Computed values

HfZrO4 (space group P-1), interstitial Fe, an ordered alloy
functional: HSE06 hybrid DFT
remark: a lower state may be missing; less sure for a partly filled d or f shell; the host's gap may be too narrow; this method missed its lab check
transition level above valence band (0/-1): 4.98 eV
transition level below conduction band (0/-1): 0.47 eV

gaseous Ca(OH), name: hydroxocalcium
functional: CCSD(T)//ωB97X-D3(BJ)
remark: not checked against measurements
vertical ionization energy: 5.56 eV
adiabatic ionization energy: 5.49 eV
vertical electron affinity: 0.86 eV
adiabatic electron affinity: 0.90 eV
anion vertical detachment energy: 0.91 eV

Pca2_1 ZrO2 with 12.5 cat.% La clustered on adjacent cation sites and compensating V_O on 3.12% of O sites, zero external stress, Zr28La4O62 periodic cell, one domain, index 1 for the long axis and 3 for the polar axis, pointing along P relative to fluorite
functional: r2SCAN meta-GGA
remark: not checked against measurements; the polar phase is strongly distorted
piezoelectric constant e33: 1.32 C/m²
piezoelectric constant e31: 0.84 C/m²
piezoelectric constant e32: -1.58 C/m²
piezoelectric constant e15: 0.99 C/m²
piezoelectric constant e24: 1.14 C/m²

c-indium oxide, Mg-on-In substitution, indium site of C2 point symmetry, charge q = +1, scattering from mobile carriers omitted, [defect] = 1 × 10²⁶ m⁻³
functional: PBEsol (partly with r2SCAN force constants) + T-matrix and Boltzmann transport
remark: the same calculation in r2SCAN missed its lab check on dopants that give free carriers
mean phonon-defect scattering rate from the mass change alone (0.5 THz): 0.010 ns⁻¹
mean phonon-defect scattering rate from the mass change alone (1 THz): 0.15 ns⁻¹
mean phonon-defect scattering rate from the mass change alone (1.5 THz): 0.73 ns⁻¹
mean phonon-defect scattering rate from the mass change alone (2 THz): 2.1 ns⁻¹
mean phonon-defect scattering rate from the mass change alone (3 THz): 9.6 ns⁻¹
mean phonon-defect scattering rate from the mass change alone (4 THz): 32 ns⁻¹

[Sr(C3H2O4)(H2O)6] dissolved in water, square antiprismatic, singlet, ligand bound by 2 carboxyl O; ligand, in any protonation state: malonate
functional: ωB97M-V/SMD//B3LYP-D4 with no outer waters
HOMO energy: -9.601 eV
LUMO energy (may be a diffuse state): 0.405 eV
continuum solvation energy: -299.0 kJ/mol
dipole moment: 24.46 D

gaseous Ru(C4H6), name: (butadiene)ruthenium
functional: B2GP-PLYP-D3(BJ)//ωB97X-D3(BJ)
remark: not checked against measurements
vertical ionization energy: 6.50 eV
adiabatic ionization energy: 6.43 eV
vertical electron affinity: 0.31 eV
adiabatic electron affinity: 0.35 eV
anion vertical detachment energy: 0.32 eV

polar orthorhombic (Pca21) ZrO2 with Gd on 6.25% of the cation sites, Ti on 3.12% of the cation sites and compensating vacancies on 1.56% of the O sites, stress-free, one quasi-random Zr29Gd2TiO63 cell, single domain, axis 1 the long one and 3 along the polarization as counted from fluorite
functional: DFT-LDA
remark: not checked against measurements
piezoelectric constant d33,f of a clamped film (along c): -3.87 pm/V

(100) face of bare copper, ordered monolayer of the thiol C12H23F3S (R-SH → RS* + ½ H2, R = 12,12,12-trifluorododecyl), 4.51 × 10¹⁴ molecules/cm², 2 per cell
functional: BEEF-vdW on rev-vdW-DF2 geometries
remark: not checked against measurements; without the metal adatoms that real thiolates bind
reaction energy per molecule (from the uncoated surface and the gas, negative if favourable): -1.94 eV

MnP-type NiSi(010)/7 H atoms per nm²/MnP-type NiSi(010) junction, listed in order from bottom to top, close-packed rows aligned in plane
functional: r2SCAN + Landauer transport
remark: this method missed its lab check on sharp joins of pure metals; an idealized interface; a lower structure may exist
specific resistance: 0.408 fΩ m²
mean electron reflection probability: 18.5 %
Landauer conductance per area: 0.4542 ×10¹⁵ S/m²

step in which adsorbed CH2C(C)CH2 and adsorbed O react to give adsorbed CH2C(C)CH and adsorbed OH on Ru(10-11)
functional: rev-vdW-DF2
remark: not checked against measurements
reaction energy (each species adsorbed separately): 0.44 eV

surface-hydroxylated (0001) α-Al2O3 (areal density of bridging OH = 15.3 nm⁻²), N atom (in C3H8HfN; bonded to 2 C and Hf) of the adsorbed product of the step O-H* + (O)2Hf(NEtMe)2* → (O)3Hf(NEtMe)* + HNEtMe (earlier: Hf(NEtMe)4 binds at O-H and loses NEtMe as HNEtMe, then the grafted group loses NEtMe as HNEtMe to another O-H), adsorbed at an areal density of 0.73/nm²
functional: r2SCAN ΔSCF on r2SCAN+rVV10 geometries
remark: its lab check passed, but had no case like this; the product may have lower forms
core-level N 1s binding energy (from the vacuum level of the adsorbate-free surface, calibrated to one measured line): 401.64 eV

W(110) surface reaction step WCl5(s) + AlH3(s) → AlH3Cl(s) + WCl4(s), with (s) denoting an adsorbed surface species
functional: rev-vdW-DF2
remark: this method puts whole depositions too far uphill
reaction energy (each species adsorbed separately): -0.84 eV

Ga12NiLu4 (space group Im-3m, cubic), geometry optimized at the r²SCAN level
functional: DFT (PBEsol)
ballistic conductance per area (across the (001) plane): 0.224 ×10¹⁵ S/m²
ballistic conductance per area (across the (110) plane): 0.225 ×10¹⁵ S/m²
ballistic conductance per area (across the (111) plane): 0.229 ×10¹⁵ S/m²

methyl-functionalized amorphous SiO2 (model of SiOCH) with 2.8 Si-CH3/nm² and 1.4 OH/nm², tricarbonyl(cycloheptatriene)molybdenum adsorbed, 1.45 nm² periodic slab model
functional: transition-state theory on HSE06-D3(BJ)//r2SCAN+rVV10
remark: not checked against measurements; one patch of a glass that a learned potential made; the slab may have a lower form
Arrhenius activation energy of molecular desorption (250 °C): 0.79 eV
log10 of the rate constant of molecular desorption in s⁻¹ (150 °C): 9.1
log10 of the rate constant of molecular desorption in s⁻¹ (250 °C): 10.9
log10 of the rate constant of molecular desorption in s⁻¹ (350 °C): 12.1
log10 of the rate constant of molecular desorption in s⁻¹ (450 °C): 12.9

Ti(cyclo[CCHCHCHCH])Cl3 adsorbed on Si-terminated C49-TiSi2(021) (axes a < c < b)
functional: r2SCAN+rVV10//rev-vdW-DF2
remark: the same calculation in rev-vdW-DF2 missed its lab check
formation energy (against Ti(s), CH4(g), HCl(g) and H2(g)): 0.62 eV

amorphous In-Ga-Zn oxide (In:Ga:Zn = 4:1:1), In atom (with a share of the trapped electrons; neighbours O at 2.18, 2.21, 2.27 and 2.55 Å; nearest metal In at 2.73 Å; 3.71 Å from the defect) at an O vacancy holding one H (charge -1; as H on metal; the missing O was bonded to 3 In and 1 Zn; nearest metals Zn at 1.6 Å, In at 2.1 Å, In at 2.2 Å, In at 3.6 Å and In at 3.7 Å)
functional: r2SCAN ΔSCF
remark: not checked against measurements; a learned potential made the glass; it may ionize in a larger cell; metals trap two of the electrons, and in HSE06 such forms are almost never as stable as charge +1; includes a lasting rearrangement of the glass; without the cell's charged background, about 0.2 eV higher per unit of positive charge
core-level In 3d binding-energy shift (relative to its element's mean in the defect-free film): -0.15 eV